Calculated properties

[r²SCAN+rVV10] β-Si3N4(0001) with 6.0 Si-H and 6.0 NH per nm², Cl atom (bonded to Hf; one of 4 alike) of intact adsorbed HfCl4, coverage 0.67 per nm²: bond length Cl-Hf = 2.31 Å, height above the adsorbate-free surface's top heavy atom = 2.7 Å
[r²SCAN+rVV10] α-cristobalite SiO2(101) slab carrying 4.9 OCH3 per nm² of surface, Cl atom (bonded to Hf; one of 4 alike) of intact adsorbed HfCl4, coverage 0.61 per nm²: bond length Cl-Hf = 2.38 Å, height above the adsorbate-free surface's top heavy atom = 0.0 Å
[r²SCAN+rVV10] unfunctionalized (10-10) face of ZnO in the wurtzite structure, Cl atom (bonded to Hf, and to Zn of the surface; one of 4 alike) of intact adsorbed HfCl4, coverage 0.75 per nm²: bond length Cl-Hf = 2.55 Å, bond length Cl-Zn (to the surface) = 2.37 Å, height above the adsorbate-free surface's top heavy atom = 2.0 Å
[r²SCAN+rVV10] HfO2(-111) (monoclinic, hydroxylated, 2.3 terminal OH nm⁻² + 2.3 bridging OH nm⁻²), Cl atom (bonded to Hf of the surface; accepting an H bond from O) of reacted GeCl4 (split into Cl3Ge (on Hf and O) and Cl (on Hf)), coverage 0.76 per nm² (remark: other products may be lower): bond length Cl-Hf (to the surface) = 2.55 Å, hydrogen-bond length from H to its acceptor (accepted from O) = 1.95 Å, height above the adsorbate-free surface's top heavy atom = 0.8 Å
[r²SCAN+rVV10] amorphous Si2N2O with 1.7 NH2, 3.4 OH and 3.4 NH per nm², Cl atom (bonded to Hf; one of 4 alike) of intact adsorbed HfCl4, coverage 0.85 per nm² (remark: one small patch, and a learned potential made the glass; the surface is metastable, as it has a lower form): bond length Cl-Hf = 2.34 Å, height above the adsorbate-free surface's top heavy atom = 2.6 Å